Within r²SCAN + Boltzmann transport with a constant mean free path, NbRh3 (space group P63/mmc) (r2SCAN structure) (remark: this method missed its lab check; may not be converged) is found to have an apparent carrier density from the size of the mean Hall coefficient at 295 K of 3.72 ×10²² cm⁻³ and a Hall mobility at 295 K per nm of mean free path of 1.82 cm²/(V s).
the reaction Ti(CH3CH(CH3)O)3(NH)* → Ti(CH3CH(CH3)O)3* + NH* on N/Ti-terminated TiN(100) was studied in rev-vdW-DF2, where its Ti-N distance in the transition state (breaking bond) equals 3.37 Å, its magnitude of the transition state's imaginary frequency (rigid slab) equals 103 cm-1, its net Bader charge on the adsorbate in the transition state equals -1.14 e and its zero-point correction to the forward barrier equals 0.00 eV.
An ordered monolayer of the aminosilane C15H35NOSi (O-H* + R-SiMe2(NMe2) → O-SiMe2R* + HNMe2, R = 11-hydroxyundecyl) on SiO2(0001) (α-quartz, 9.7 geminal SiOH/nm²) (1.95 molecules per nm², 2 per cell) was studied in r²SCAN+rVV10 on rev-vdW-DF2 geometries (remark: this kind of calculation missed its lab check; such changes were mostly too negative), where its change in work function on coating (the step in the vacuum level, with no band bending) equals -0.68 eV.
dissociative electron attachment to gas-phase GeH2Cl2 yielding GeH2Cl⁻ + Cl was studied in CCSD(T)//ωB97X-D3(BJ) (remark: not checked against measurements), where its thermochemical threshold energy at 0 K equals 1.77 eV.
Within PBEsol ΔSCF on r²SCAN+rVV10 geometries, a Cl atom (in Cl4Ta; bonded to Ta; one of 2 alike) of reacted TaCl5 (split into Cl4Ta (on Al and Ru) and Cl (on Al and Ru)) on clean RuAl(110) surface (coverage 1.00 per nm²) (remark: not checked against measurements; other products may be lower) is found to have a core-level Cl 2p3/2 binding-energy shift (relative to Cl bonded to Ta in gaseous TaCl5, the mean over its unlike such atoms, after adding the adsorbate-free surface's work function) of -2.51 eV.
Within HSE06-D3(BJ)//r²SCAN+rVV10, the reaction In* + 3 F* + 2 SiI4(g) → In vacancy + InFI2(g) + 2 SiFI3(g) at a top In atom (originally bonded to 3 O and 3 F) on fluorine-terminated bixbyite-type In2O3(111) with a F surface density of 3.4 nm⁻² (1.78 nm² cell) (remark: r2SCAN+rVV10 missed its lab check on which materials etch) is found to have an overall reaction energy per atom removed of 3.19 eV.
the perovskite phase of PrScO3 (stress-free, space group Pnma) was studied in r²SCAN+rVV10 (remark: not checked against measurements; 4f levels left out), where its share of O in the valence band edge equals 0.95, its share of Sc in the conduction band edge equals 0.77, its share of Pr in the conduction band edge equals 0.13 and its share of O in the conduction band edge equals 0.10.
Within r2SCAN meta-GGA, an O atom (bonded to 1 In and 2 Ga; 2.77 Å from the defect) at an O vacancy holding one H (charge -1; as H on metal; the missing O was bonded to 2 In and 1 Ga; nearest metals Ga at 1.8 Å, In at 2.2 Å, In at 2.2 Å, Ga at 3.4 Å and In at 3.5 Å) in amorphous oxide with a metal composition of In:Ga:Zn = 2:3:1 (remark: not checked against measurements; a learned potential made the glass; it may ionize in a larger cell; metals trap two of the electrons, and in HSE06 such forms are almost never as stable as charge +1; includes a lasting rearrangement of the glass; without the cell's charged background, about 0.2 eV higher per unit of positive charge; with the core hole its sign may differ) is found to have an initial-state O 1s binding-energy shift (relative to its element's mean in the defect-free film) of -0.20 eV and an initial-state O 1s binding-energy shift (relative to the same atom without the defect) of 0.17 eV.
gaseous Mo(CO)5(PMe3)⁺ (doublet, cation of: pentacarbonyl(trimethylphosphine)molybdenum) was studied in ωB97X-D3(BJ), where its Hirshfeld charge on the Mo atom equals 0.26 e, its least positive Hirshfeld charge on one carbonyl ligand equals 0.06 e, its most positive Hirshfeld charge on one carbonyl ligand equals 0.09 e, its Hirshfeld charge on the trimethylphosphine ligand equals 0.42 e, its Hirshfeld spin population on the Mo atom equals 0.69 and its lowest Hirshfeld spin population on one carbonyl ligand equals 0.05.
Within PBEsol ΔSCF on HSE06 geometries, an O atom (bonded to 3 Al at 1.80 to 1.98 Å; 4.7 Å from the defect's centre; 1.2 Å into the amorphous Al2O3 from the interface) at an O vacancy (charge +2; 2.0 Å into the amorphous Al2O3 from the interface) in a stack of a-Al2O3 on a-InGaZnO4 (remark: atoms' shifts narrowly missed their lab check; one small model of the interface; includes a wider rearrangement of the stack; the band offset between the layers probably has the wrong sign) is found to have a final-state (screening) part of the O 1s shift (relative to the mean line inside the amorphous InGaZnO4 without the defect) of 1.17 eV.
An N atom (bonded to 2 C and Si) of intact adsorbed SiH3(NiPr2) on (2×2)-O/Ru(0001) (0.25 ML, hcp hollow) (coverage 0.99 per nm²) was studied in r²SCAN ΔSCF on r²SCAN+rVV10 geometries (remark: not checked against measurements; at best metastable, as a reacted form is lower; the hole is probably overscreened in this small cell), where its core-level N 1s binding-energy shift (relative to N bonded to 2 C and Si in gaseous SiH3(NiPr2), after adding the adsorbate-free surface's work function) equals -0.41 eV and its final-state (screening) part of the N 1s shift (relative to N bonded to 2 C and Si in gaseous SiH3(NiPr2), after adding the adsorbate-free surface's work function) equals -1.81 eV.
Within DFT (PBEsol), the 180° domain wall on (31-40) in wurtzite GaN (an IDB* with a kink every 3½ cells, whose step moves those kinks, at -2% biaxial strain across the polar axis) (remark: not checked against measurements) is found to have a wall energy of 399.7 mJ/m², a barrier for the whole wall to move one step of 174.5 mJ/m² and a change in polarization across the wall of 284.2 μC/cm².